We ran r2SCAN+rVV10 on the reaction RuCp2 → Ru(C5H5)* + C5H5* (dissociative adsorption) on clean molybdenum (110) surface (1.12 nm² cell) and found that its TS bond length r(Ru–C), shortest of 5 bonds broken in the reaction is 2.13 Å, its TS bond length r(Ru–C), longest of 5 bonds broken in the reaction is 3.29 Å and its lower bound on the imaginary frequency of the transition state is 70 1/cm.